LAK on r2SCAN geometries predicts that an In atom (with a share of the trapped electrons; neighbours O at 2.21, 2.24 and 2.31 Å; nearest metal Zn at 2.84 Å; 2.73 Å from the defect) at interstitial H (charge -1; as a hydroxyl; nearest metals Zn at 2.3 Å, Zn at 2.4 Å, Zn at 2.4 Å, In at 2.7 Å and Zn at 2.8 Å) in amorphous In-Zn oxide (In:Zn = 1:3) (remark: such values missed their lab check, which had only other elements; a learned potential made the glass; it may ionize in a larger cell; metals trap two of the electrons, and in HSE06 such forms are almost never as stable as charge +1; includes a lasting rearrangement of the glass) has a quadrupole coupling C_Q of ¹¹⁵In of 318 MHz and a field-gradient asymmetry η of 0.48.
HSE06 gives an O vacancy with added 2 F near the interface of SiO2 on the polar faces of GaN (1.4 Å into the amorphous SiO2 from interface 2, the N face, (000-1), of GaN against SiO2) (remark: one site in one model; includes a wider rearrangement of the stack; not checked against measurements) a passivation reaction energy (negative if exothermic) exchanging atoms with F2 molecules (Fermi level at mid-gap of GaN) of -6.14 eV and a passivation reaction energy (negative if exothermic) from 2 HF, releasing H2 (Fermi level at mid-gap of GaN) of -0.33 eV.
DD-PBE0 on HSE06 geometries gives a complex of a N atom occupying a P lattice site and an In vacancy in indium phosphide (charge -2, spin 1/2, about Cs symmetry, nucleus: P with 3 In at 2.55 to 2.56 Å, with the most spin) (remark: the isotropic part lacks core polarization) an isotropic ³¹P hyperfine coupling a of 230 MHz and an axial ³¹P hyperfine coupling b (A∥ = a + 2b) of 223 MHz.
HSE06 on r2SCAN geometries gives an O atom (bonded to 2 In and 1 Ga at 1.82 to 2.23 Å) in a-In–Ga–Zn–O with cation ratio In:Ga:Zn = 2:3:1 (sample 7, generated by quenching, no defect introduced) (remark: such values missed their lab check; a learned potential made the glass) a quadrupole coupling C_Q of ¹⁷O of -3.31 MHz.
HSE06 predicts that a complex of a Hf atom occupying a Ga lattice site and a N atom occupying an O lattice site in β-gallium oxide (energetically preferred configuration in each charge state) (remark: the pair may not be bound; the supercell may bias an open shell's anisotropy; not checked against measurements) has a transition level above the valence band top at a hydrostatic volume change of -1.5% (+2/+1) of 1.345 eV, a transition level above the valence band top at a hydrostatic volume change of +1.5% (+2/+1) of 1.369 eV, a transition level above the valence band top at -2% biaxial strain in the (001) plane (+2/+1) of 1.072 eV, a transition level above the valence band top at +2% biaxial strain in the (001) plane (+2/+1) of 1.505 eV, a transition level above the valence band top at -1% strain under uniaxial stress along [100] (+2/+1) of 1.278 eV and a transition level above the valence band top at +1% strain under uniaxial stress along [100] (+2/+1) of 1.431 eV.
PBEsol on HSE06 geometries gives a complex of a N atom occupying an O lattice site and the Li interstitial in alpha-quartz silica (charge +1, spin 1/2, about C1 symmetry, nucleus: Si with 3 O at 1.59 to 1.64 Å, 1 N at 1.72 Å and 1 Li at 2.58 Å, 1.72 Å from the atom with the most spin) (remark: the isotropic part lacks core polarization) an isotropic ²⁹Si hyperfine coupling a of 31.4 MHz and an axial ²⁹Si hyperfine coupling b (A∥ = a + 2b) of -0.57 MHz.
RPBE//rev-vdW-DF2 predicts that MoCl₅* dissociation to MoCl₄* + Cl* on Al/Mo(110) with 14.3 Al atoms/nm² (in-plane cell area 1.12 nm²) (remark: the clean surface's value is doubtful; the top lies below the separated reactants or products) has an energy of the transition state less that on the clean surface, both relative to the gas of 1.57 eV.
r2SCAN with half a core hole predicts that an O atom (neighbours Ga at 1.92 Å (which has 4 O), In at 2.03 Å (4 O), In at 2.11 Å (5 O), Zn at 2.38 Å (5 O)) in a-In–Ga–Zn–O with cation ratio In:Ga:Zn = 4:2:3 (non-defective cell, melt-quench realization 6, spectrum broadened by 1 eV, photon energies calibrated using the experimental ZnO peak) (remark: not checked against measurements; a learned potential made the glass) has a peak cross-section of the O K-edge absorption (the only peak) of 1.10 Mb.
r2SCAN+rVV10 predicts that a surface Ti atom (bonded to 5 N, and to C of the adsorbate; level with the adsorbate-free surface's top heavy atom; one of 2 alike) beside reacted NiCp2 (split into C5H5Ni (on N) and C5H5 (on Ti)) on pristine TiN(100) (surface concentration Γ = 0.86 nm⁻²) (remark: other products may be lower) has a shortest bond length Ti-N of 2.09 Å, a longest bond length Ti-N of 2.13 Å and a bond length Ti-C (to the adsorbate) of 2.59 Å.
DD-PBE0 on HSE06 geometries predicts that a Nb atom occupying a Si lattice site in 4H-silicon carbide (P6₃mc) (4H polytype, charge -1, spin 1, on the quasi-cubic site of Si, about C3v symmetry, nucleus: Si with 4 C at 1.85 to 1.91 Å, 3.3 Å from the atom with the most spin, mean of 3 alike) (remark: the isotropic part lacks core polarization) has an isotropic ²⁹Si hyperfine coupling a of -22.6 MHz and an axial ²⁹Si hyperfine coupling b (A∥ = a + 2b) of -0.72 MHz.
transition-state theory on r2SCAN+rVV10 gives the etch step (*C)2(*CH)CH + NF2(g) → (*C)2(*CH)C• + NHF2(g) (NF2• taking H) on (2×1)-reconstructed diamond(100), dimer atoms each terminated by one H (simulation cell of 1.01 nm²) (remark: this method missed its lab check on barriers; semilocal DFT tends to lower or remove radicals' barriers; the products lie above the transition state) a log10 of the rate of crossing the barrier in s⁻¹ (from the gas at 1 Torr, per free site, 25 °C) of -11.1, a log10 of the rate of crossing the barrier in s⁻¹ (from the gas at 1 Torr, per free site, 250 °C) of -5.3, a log10 of the rate of crossing the barrier in s⁻¹ (from the gas at 1 Torr, per free site, 600 °C) of -2.0 and a log10 of the rate constant of crossing the barrier in s⁻¹ (from the adsorbed state, 25 °C) of -3.1.
binary-encounter-Bethe (BEB) theory on G0W0 levels//ωB97X-D3(BJ) predicts that gaseous BFBr2 (name: dibromofluoroborane) (remark: not checked against measurements) has an electron-impact ionization rate coefficient (Maxwellian electrons, kT = 2 eV) of 2.1e-16 m³/s, an electron-impact ionization rate coefficient (Maxwellian electrons, kT = 3 eV) of 2e-15 m³/s, an electron-impact ionization rate coefficient (Maxwellian electrons, kT = 5 eV) of 1.4e-14 m³/s and an electron-impact ionization rate coefficient (Maxwellian electrons, kT = 10 eV) of 7.4e-14 m³/s.
r2SCAN predicts that Ir migration by the vacancy mechanism in Nb (Im-3m) (on Nb's site, paired with a vacancy of Nb) (remark: not checked against measurements) has a migration barrier (in all three dimensions) of 2.02 eV, a top of the highest hop in which the guest moves (above the lowest guest-vacancy pair) of 2.02 eV and a solute-vacancy binding energy (positive if they attract) of 0.28 eV.
HSE06 gives a Si atom (bonded to 1 O at 1.64 Å, 2 N at 1.76 to 1.77 Å and 1 C at 1.85 Å; 3.5 Å from the defect's centre; 0.8 Å into the 4H-SiC from the interface) at interstitial H (charge -1; 3.8 Å into the 4H-SiC from the interface) in a stack of 4H-SiC(112̄0) surface covered with nitrided SiO₂ (remark: one small model of the interface) an intrinsic-atomic-orbital (IAO) charge of Si (ground state) of 1.47 e.
r2SCAN molecular dynamics predicts that the recoil ejection of F from the surface of non-crystalline InGaZnO₄ with OH, rearranged, then with 1.7 fluorine per nm² replacing OH (F bonded to 1 surface In atom and 0.55 Å lower than the highest atom, initial velocity along the outward normal, 1.16 nm² supercell, T = 0 K) (remark: not checked against measurements; a learned potential made the glass) has an outward kinetic energy left to the F once it has escaped (estimated after a recoil of 6.139 eV) of 0.44 eV and an outward kinetic energy left to the F once it has escaped (estimated after a recoil of 7.584 eV) of 1.86 eV.
G0W0@ωB97X-D3(BJ)//ωB97X-D3(BJ) predicts that gaseous SiPh (name: phenylsilicon) (remark: not checked against measurements) has a binding energy of occupied level 7 (counted from the highest, with levels of like energy grouped) of 12.9 eV, a binding energy of occupied level 8 (counted from the highest, with levels of like energy grouped) of 13.1 eV, a binding energy of occupied level 9 (counted from the highest, with levels of like energy grouped) of 14.7 eV, a binding energy of occupied level 10 (counted from the highest, with levels of like energy grouped) of 14.8 eV, a binding energy of occupied level 11 (counted from the highest, with levels of like energy grouped) of 15.1 eV and a binding energy of occupied level 12 (counted from the highest, with levels of like energy grouped) of 15.2 eV.